Simulation summary

a shorted capacitor of polar (Pca21) Hf0.5Zr0.5O2 (111) between Ru(0001) electrodes, 6 cation planes thick, ordered alloy, hcp Ru strained to fit the film, abrupt single-domain model, polarization counted from cubic fluorite, with V in place of all the outermost cations and 1/2 O added for each outermost cation at its top interface, polarized away from the top interface / r2SCAN+rVV10 (remark: not checked against measurements; sensitive to spin) / dielectric displacement at the film centre: 30.7 μC cm⁻²
a shorted capacitor of polar (Pca21) Hf0.5Zr0.5O2 (111) between Pt(111) electrodes, 6 cation planes thick, ordered alloy, fcc Pt strained to fit the film, abrupt single-domain model, polarization counted from cubic fluorite, with Nb in place of all the outermost cations and 1/2 O added for each outermost cation at its top interface, polarized toward the top interface / r2SCAN+rVV10 (remark: not checked against measurements; an electrode reconstructed; rough, as the potential in the film isn't linear; the film became distorted at an interface) / dielectric displacement at the film centre: 29.0 μC cm⁻²
tetragonal P4mm KNbO3(001) ferroelectric capacitor with Au(001) electrodes under short-circuit boundary conditions, 16 cation planes, NbO2/KO terminated (bottom/top), fcc Au electrodes strained to the film, abrupt monodomain model, P pointing toward the top interface / r2SCAN+rVV10 (remark: not checked against measurements; sensitive to the k-mesh; a band edge is near the Fermi level in r2SCAN+rVV10, so carriers may spill into the film) / dielectric displacement at the film centre: 46.4 μC cm⁻²
a shorted capacitor of wurtzite AlN (0001) between Ti-ended TiN(111) electrodes, 8 cation planes thick, rock-salt TiN strained to fit the film, abrupt single-domain model, with 1/3 N removed for each outermost cation at its top interface, polarized toward the top interface / r2SCAN+rVV10 (remark: not checked against measurements; sensitive to spin) / dielectric displacement at the film centre: 134.3 μC cm⁻²